Computed values

Task: estimate the r2SCAN result for Na2HPO4·H2O in P-1, #2.
Answer: second-order elastic constant C24 3.6 GPa, second-order elastic constant C25 1.1 GPa, second-order elastic constant C26 -7.5 GPa, second-order elastic constant C34 5.8 GPa, second-order elastic constant C35 -2.3 GPa and second-order elastic constant C36 -4.1 GPa